Computed values

V_Si(H)_2 defect near the interface of a SiO$_2$ overlayer on Si-strained Si$_{0.75}$Ge$_{0.25}$(001), 3.5 Å into the Si0.75Ge0.25 from interface 1 by HSE06 (remark: one site in one model) => total spin magnetization in charge state -2 0.00 μ_B